Task: estimate the r2SCAN + spin-orbit coupling result for K2Si4O9 (P-1).
Answer: valence spin splitting 0.00 meV, valence spin splitting coefficient α 0.00 eV Å, conduction spin splitting 0.00 meV and conduction spin splitting coefficient α 0.00 eV Å

Task: estimate the HSE06 hybrid DFT result for SrAgScTe3 (P21/m).
Answer: calculated least direct gap 1.08 eV, calculated band gap with spin-orbit coupling 0.80 eV and calculated least direct gap with spin-orbit coupling 0.89 eV

Q: What does r2SCAN meta-GGA give for CaRhIrGa₂ (P4/nmm)?
A: The nearest neighbours (Ir–Ga) is 2.46 Å, the nearest neighbours (Rh–Ga) is 2.46 Å and the nearest neighbours (Ca–Rh) is 3.21 Å.

Task: estimate the r2SCAN+rVV10 result for MnVS₄ (P2/m).
Answer: wavelength (dip in reflectance) 390 nm and reflectance (dip in reflectance) 34 %

Q: What does r2SCAN+U give for SrZnMn(PO₄)₂ (P1̄)?
A: The quadrupole coupling size (Zn) is 15.5 MHz, the highest NQR line (Zn) is 4.63 MHz, the field gradient Vzz (Mn) is -3.52 ×10²¹ V/m², the field gradient's asymmetry (Mn) is 0.43, the quadrupole coupling size (Mn) is 28.1 MHz and the highest NQR line (Mn) is 8.15 MHz.

Task: estimate the r2SCAN meta-GGA result for silver cyanate (AgOCN) (P2₁/m).
Answer: r2SCAN gap without the coupling 3.36 eV

Task: estimate the HSE06 hybrid DFT result for SeS2 (C2).
Answer: calculated least direct gap 2.31 eV and calculated band gap with spin-orbit coupling 2.12 eV

Task: estimate the HSE06 hybrid DFT result for Na₂(OH)Cl (P2₁/m).
Answer: calculated least direct gap 5.65 eV and calculated band gap with spin-orbit coupling 5.65 eV

Task: estimate the r2SCAN meta-GGA result for La3Al3Sn2 (Cmcm).
Answer: electrons per atom (filled shells, Sn 5s) 1.2, band centre from the Fermi level (filled shells, Sn 5s) -7.99 eV, electrons per atom (filled shells, Sn 5p) 2.8 and band centre from the Fermi level (filled shells, Sn 5p) -2.64 eV

Q: What does r2SCAN meta-GGA give for Zr₂Se (P4/nmm)?
A: The states at the Fermi level per eV per atom of its element (Zr 4d) is 0.65 and the states at the Fermi level per eV per atom of its element (Se 4p) is 0.053.

Task: estimate the r2SCAN meta-GGA result for Y4IrSe3 (Cmmm).
Answer: elastic constant (C44) 32.3 GPa, elastic constant (C55) 61.9 GPa and elastic constant (C66) 37.0 GPa

Task: estimate the r2SCAN meta-GGA result for the 119Sn Mössbauer spectrum of SrRhPdSn₂ (I4̄m2).
Answer: isomer shift against CaSnO3 or SnO2 (Sn) 1.82 mm/s, quadrupole splitting (Sn) -0.89 mm/s, field gradient Vzz (Sn) 9.74 ×10²¹ V/m² and field gradient's asymmetry (Sn) 0.78

Q: What does r2SCAN meta-GGA give for Y₂Pd₅Ga₄ (Fmmm)?
A: The interband ε2 (0.5 eV) is 99, the interband ε2 (0.75 eV) is 62, the interband ε2 (1 eV) is 26, the interband ε2 (1.25 eV) is 19, the interband ε2 (1.5 eV) is 16 and the interband ε2 (2 eV) is 11.

Task: estimate the r2SCAN meta-GGA result for Ca₂Ni₃Sn₂ (Pmma).
Answer: plasma frequency 2.86 eV, rms Fermi velocity 3.36 ×10⁵ m/s, resistivity times mean free path 22.2 ×10⁻¹⁶ Ω m², lowest plasma frequency 1.30 eV, highest plasma frequency 3.61 eV and resistivity times mean free path along best axis 14.6 ×10⁻¹⁶ Ω m²

Q: What does r2SCAN meta-GGA give for CrZn₈ (I4/mmm)?
A: The interband ε2 (3 eV) is 15 and the interband ε2 (5 eV) is 4.5.

Task: estimate the r2SCAN+U result for Mn₄FeO₈ (C2/m).
Answer: electron density of states mass 2.2 m_e, effective density of conduction states at 300 K 8.4e+19 per cm³, distance to the next conduction band of its spin 0.25 eV, distance to the conduction bottom of the other spin 0.92 eV, hole mass 1.1 m_e and hole density of states mass 0.89 m_e

Q: What does r2SCAN+U+rVV10 give for CoC₈O₄F₄·4H₂O (P1̄)?
A: The elastic constant (C44) is 19.0 GPa, the elastic constant (C55) is 32.6 GPa, the elastic constant (C66) is 16.4 GPa, the elastic constant (C14) is -6.3 GPa, the elastic constant (C15) is -19.8 GPa and the elastic constant (C16) is 8.2 GPa.

Task: estimate the r2SCAN meta-GGA result for La₂RuCu (Amm2).
Answer: interband ε2 (0.5 eV) 51, interband ε2 (0.75 eV) 41, interband ε2 (1 eV) 39, interband ε2 (1.25 eV) 38, interband ε2 (1.5 eV) 35 and interband ε2 (2 eV) 26

Task: estimate the r2SCAN+rVV10 result for CsRbNaP (P3̄m1).
Answer: hole mass (in the ab plane) 4.2 m_e and hole mass (along c) 5.2 m_e

Task: estimate the r2SCAN+rVV10 result for BaPb₂O₂Te (P2₁/m).
Answer: mean Bader charge (Ba) 1.52 e, mean Bader charge (Pb) 1.02 e, mean Bader charge (O) -1.28 e and mean Bader charge (Te) -1.00 e

Task: estimate the r2SCAN meta-GGA result for La₂YRhO₆ (P2₁/c).
Answer: electrons per atom (filled shells, Rh 4d) 7.3, band centre from the valence band top (filled shells, Rh 4d) -2.17 eV, electrons per atom (filled shells, O 2p) 4.8 and band centre from the valence band top (filled shells, O 2p) -3.36 eV

Task: estimate the r2SCAN meta-GGA result for BaNiSi3 (Cmcm).
Answer: colour CIELAB (L*) 76, colour CIELAB (a*) 4, colour CIELAB (b*) 0.00 and colour CIELAB (C*) 4

Task: estimate the r2SCAN meta-GGA result for Al₂AmS₄ (Cccm).
Answer: mean electron effective mass 0.60 electron masses

Q: What does r2SCAN+rVV10 give for tin ditelluride (SnTe₂) (P6₃mc)?
A: The unscreened plasma energy of free electrons is 2.23 eV, the least unscreened plasma energy over polarisations is 2.09 eV, the lowest plasmon is 15.78 eV, the plasmonic quality −ε1/ε2 at 633 nm is 0.00, the sunlight absorbed by an opaque piece is 52 % and the daylight through a 10 nm film is 41 %.